First-principles data

When Pd3Ti2(010) surface (No. 63) (4.7 Å thick film) is calculated with optPBE-vdW, the vacuum work function is 4.53 eV.
When Ta8PdPt (P-1) is calculated with DFT-PBEsol, the volume is 17.1 Å^3/atom.
We ran r2SCAN+SOC on v_Zr^0 (site 1 of 3) in Zr5C4N (No. 12) (30-atom simulation cell) and found that its density of electronic states g(E) within roughly 0.4 eV on either side of the Fermi level is 0.306 states/eV per atom.
When AlCu5(10-10) surface (No. 189) (7.6 Å thick film) is calculated with r2SCAN+D4, the surface energy is 2.11 J m⁻².
We ran DFT-PBEsol on Hf_Sc^0 in Hf5Sc3N8 (No. 166) (32 atoms per supercell, pure elements as reference) and found that its formation energy is 0.68 eV.
We ran TM on v_Hf^0 (site 1 of 2) in HfAs (No. 160) (28-atom simulation cell) and found that its density of electronic states g(E) within roughly 0.4 eV on either side of the Fermi level is 0.391 states/eV per atom.
When Li_i^0 in Si5C3 (No. 156) (in the silicon-rich limit, using a cell of 32 atoms) is calculated with optB88-vdW (remark: doubtful: it includes the strain energy of another functional's geometry), the formation energy is 0.83 eV.
When V substituting for Ru in RuO2 (Pa-3) (1 in 8) is calculated with DFT-HSE06, the substitution energy is -3.51 eV.
When a neutral Zn vacancy in Pd5Zn (P-62m) (36-atom cell) is calculated with HSEsol, the density of electronic states g(E) within roughly 0.4 eV on either side of the Fermi level is 1.017 states/eV per atom.
When Mn_In in wurtzite InP (1 in every 18 substituted) is calculated with PBEsol+DMFT, the maximum long-time d-shell magnetic moment in the paramagnetic phase is 4.387 Bohr magnetons and the maximum short-time (τ = 0) d-shell moment is 4.469 Bohr magnetons.
We ran optB88-vdW on AuCsSe2S(001) surface (No. 15) (10.6 Å thick film) and found that its CBM depth below vacuum is 3.39 eV.
We ran DFT-r2SCAN on Br substituting for Te (site 6 of 7) in Mo3VSeTe7 (P3m1) (1 in 21) and found that its cell spin magnetic moment is 4.003 Bohr magnetons and its largest local spin magnetic moment μ_spin is 1.564 Bohr magnetons.
When a sheet of SnTeS4 (Pmn21) (3 layers) is calculated with r2SCAN+D3(BJ), the ⟨dNN⟩ is 2.594 Å, the height difference Δz between the highest and lowest atoms is 14.97 Å and the average interlayer spacing is 5.964 Å.
We ran DFT-r2SCAN on Ni substituting for Cu in BaCuSi2P3 (P21/m) (1 in 6) and found that its theoretical widest DOS gap near the Fermi level EF is 0.627 eV and its theoretical highest occupied to lowest unoccupied eigenvalue gap is 0.000 eV.
We ran DFT-r2SCAN on AgPdCaBa (No. 5) and found that its bulk modulus B is 35 GPa.
We ran DFT (LDA) on Au2Rb2SeTe(010) surface (No. 38) (7.0 Å thick film) (remark: doubtful: the cells may differ in a second way, such as a distortion that only some of them made, so their differences needn't come from the stated change) and found that its CBM depth below vacuum is 3.04 eV.